monoclinic Al4NP3 (Cm, No. 8), Ge_Al (site 3 of 4), on 1 of 16 sublattice sites by HSE06 hybrid DFT -> energy of substitution 2.47 eV